Computed values

O_3≡Si• defect near the SiO₂/Si(001) interface (model 4), 3.8 Å into the amorphous SiO2 from interface 1, total charge 0, reaction: Si• + H2 → Si-H + H | RPBE + transition-state theory with a kT/h prefactor (remark: one path at one site in one model; the same calculation in HSE06 missed its lab check) | order of magnitude, log10(k/s⁻¹), of the forward rate with zero-point vibrational energy correction at 125 °C: 8.0 | order of magnitude, log10(k/s⁻¹), of the forward rate with zero-point vibrational energy correction at 400 °C: 10.2